Computed values

HISS+SOC gives trigonal RbLiGeF6 (P312) (remark: doubtful) a hole mass (harmonic mean over directions) of 5.829 m_e. SG4 gives monoclinic Ga4TaNb3O16 (C2) (remark: doubtful) a hole mass (harmonic mean over directions) of 2.142 m_e. r²SCAN+D3(BJ) predicts that monoclinic Bi2Ge2O7 (C2/m) has a hole mass (harmonic mean over directions) of 1.483 m_e. DFT (PBEsol) predicts that Cs4Te5Se (Cm) has a hole mass (harmonic mean over directions) of 0.385 m_e and an energy of mixing from Cs2Te3 and Cs2Se3 in the Cmc21 structure of 24.84 meV/atom. rev-vdW-DF2 gives monoclinic AlInGa6Te6Se2 (Cm) (remark: doubtful: the gap is so narrow that the bands may be inverted) a hole mass (harmonic mean over directions) of 0.150 m_e. DFT (PBEsol) predicts that monoclinic CaCdV2O7 (C2) (remark: doubtful: two programs disagree under PBEsol) has a hole mass (harmonic mean over directions) of 3.069 m_e. DFT (PBEsol) gives monoclinic CsKNa2Te2 (P21/m) a hole mass (harmonic mean over directions) of 0.953 m_e. hybrid DFT (HSE06) gives rhombohedral SrCaZrPbO6 (R3) (remark: doubtful) a hole mass (harmonic mean over directions) of 1.526 m_e. vdW-DF-cx gives a 2D form of hexagonal tungsten ditelluride (WTe2) (P-6m2) (2-layer slab) a hole mass (harmonic mean over directions) of 0.435 m_e. TASK gives orthorhombic Ba3SiS3O2 (Cmm2) (remark: doubtful) a hole mass (harmonic mean over directions) of 0.715 m_e. r²SCAN-L predicts that monoclinic Sn2PtS4Se2 (Cm) (remark: doubtful) has a hole mass (harmonic mean over directions) of 0.649 m_e. TASK predicts that Ti2Si3C5 (Cm) (remark: doubtful) has a hole mass (harmonic mean over directions) of 0.826 m_e. DFT (PBEsol) gives monoclinic In2HfCl2Br4 (C2/m) a hole mass (harmonic mean over directions) of 0.658 m_e. DFT (PBEsol) predicts that monoclinic CsRbNa2Cd2O4 (C2) has a hole mass (harmonic mean over directions) of 1.260 m_e and a highest zone-centre vibration of the computed cell of 460.8 cm⁻¹. DFT (r2SCAN) predicts that monoclinic MgCu2SiS2TeSe (Cm) (remark: doubtful) has a hole mass (harmonic mean over directions) of 0.539 m_e. optB88-vdW gives a 2D form of monoclinic PdN2O6 (P21/c) (2-layer slab) a hole mass (harmonic mean over directions) of 3.142 m_e. DFT-LDA gives Mg4HgPbSe4Te2 (Cm) a hole mass (harmonic mean over directions) of 0.900 m_e. rev-vdW-DF2 gives monoclinic SbSeO (C2) a hole mass (harmonic mean over directions) of 0.658 m_e. rev-vdW-DF2 predicts that monoclinic Al2Se5 (Cc) has a hole mass (harmonic mean over directions) of 1.256 m_e. HSEsol predicts that monoclinic ordered GaP0.5As0.5 (P21/m) has a hole mass (harmonic mean over directions) of 0.197 m_e. DFT-LDA predicts that rhombohedral CaS2O6 (R3) (remark: doubtful) has a hole mass (harmonic mean over directions) of 1.652 m_e. BEEF-vdW predicts that NiSe6F2 (C2/m) has a hole mass (harmonic mean over directions) of 0.771 m_e. DFT-LDA predicts that triclinic CsInBr3 (P-1) (remark: doubtful) has a hole mass (harmonic mean over directions) of 2.209 m_e. rVV10 gives a 2D form of monoclinic Hf2Zr3S7Se3 (Cm) (2-layer slab) a hole mass (harmonic mean over directions) of 0.230 m_e. r²SCAN+D3(BJ)-ATM predicts that BeZn2S3 (Imm2) has a hole mass (harmonic mean over directions) of 0.480 m_e. DFT-LDA gives a 2D form of monoclinic Hf3TiS4Se4 (Pm) (2-layer slab) (remark: doubtful: the gap is so narrow that the bands may be inverted) a hole mass (harmonic mean over directions) of 0.164 m_e. DFT-LDA predicts that Li8TeS3 (Pm-3m) has a hole mass (harmonic mean over directions) of 0.598 m_e. HSEsol gives triclinic Co8P8Te5Se3 (P1) a hole mass (harmonic mean over directions) of 0.373 m_e and an energy of mixing from CoPSe and CoPTe in the Pbca structure of 21.59 meV/atom. DFT (r2SCAN) predicts that orthorhombic Pb4CdTeS4 (Immm) has a hole mass (harmonic mean over directions) of 0.201 m_e. r²SCAN+D3(BJ) predicts that monoclinic W3Se3S2Te (Cm) has a hole mass (harmonic mean over directions) of 0.802 m_e and an energy of mixing from W3S5Te and W3Se5Te in the Cm structure of 5.802 meV/atom. PBEsol+D3(BJ) predicts that monoclinic AuAlSeS (Cm) (remark: doubtful) has a hole mass (harmonic mean over directions) of 0.630 m_e. DFT-LDA predicts that trigonal KGeO6I (P312) (remark: doubtful) has a hole mass (harmonic mean over directions) of 5.093 m_e.